## PtAu2Zn6 (Fmmm), 197Au Mössbauer spectrum
DFT-r2SCAN results
Au Mössbauer ΔEQ: -1.58 mm/s
Vzz at the Au nucleus: -14.9 ×10²¹ V/m²
(Vxx − Vyy)/Vzz at the Au site: 0.14

## Ga2 Ge1 Mn1 Sr1 (P4/mmm)
r²SCAN + SOC results
manganese orbital moment m_orb for S ∥ c: 0.010 Bohr magnetons
orbital magnetic moment of manganese with spins along the a axis: 0.014 Bohr magnetons

## PbSb2O6-type calcium metaantimonate, Fe-on-Sb substitution, in the growth regime where the defect forms most readily
r²SCAN with HSE06 band edges results
remark: further charges may be stable
formation energy for EF in the middle of the band gap: 1.53 eV

## I6 Ti1 V1 (P-31m)
r²SCAN + SOC results
μ_orb of V (spins ∥ [1 −1 0]): 0.007 Bohr magnetons
μ_orb of I (spins ∥ [1 −1 0]): 0.006 Bohr magnetons

## K2 Se1 Te2 Tl2 (C2/m)
r²SCAN+rVV10 results
(Vxx − Vyy)/Vzz at the Te site: 0.03

## Ag1 Au1 Pd2 (R3m)
DFT-r2SCAN results
Vzz at the Au nucleus: 4.95 ×10²¹ V/m²
(Vxx − Vyy)/Vzz at the Au site: 0.00
magnitude of e²qQ/h at the Au site: 65.5 MHz
highest nuclear quadrupole resonance frequency of gold: 32.7 MHz

## Ca2BiO2(AsO4) (Cmc21), Mo on As's site, in the growth that favours it most
r²SCAN with HSE06 band edges results
formation energy for EF in the middle of the band gap: 0.49 eV

## Cr1 Mo1 Rh4 (Amm2)
r²SCAN + SOC results
μ_orb of Cr (spins ∥ [0 1 0.93]): 0.007 Bohr magnetons
μ_orb of Cr (spins ∥ [0 1 −0.04]): 0.013 Bohr magnetons

## Ge1 S2 Sr1 (Pmc2₁)
DFT-r2SCAN results
u_rms(Sr) along a at 298 K: 0.091 Å
b-axis RMS displacement of Sr at 298 K: 0.094 Å
r.m.s. amplitude of thermal vibration of Sr along the c-axis at T = 298 K: 0.113 Å
u_rms(Ge) along a at 298 K: 0.112 Å
b-axis RMS displacement of Ge at 298 K: 0.115 Å
r.m.s. amplitude of thermal vibration of Ge along the c-axis at T = 298 K: 0.091 Å

## Bi4 Se7 Si1 (P-3m1), holes
HSE06 + SOC results
Seebeck coefficient at 300 K and a carrier concentration of 1e+21 cm⁻³: 77 μV/K

## Fe2 Mn1 (Cmcm)
DFT-r2SCAN results
Weiss temperature: 786 K

## Hg1 Mg1 Se2 (P2₁/m)
r²SCAN+rVV10 results
Vzz at the Hg nucleus: 55.0 ×10²¹ V/m²
(Vxx − Vyy)/Vzz at the Hg site: 0.70